Simulation summary

compound, symmetry, functional, remark, highest zone-center phonon frequency [cm-1]
CsRbAuI, "F-43m, no. 216", PBEsol, without LO-TO splitting, 72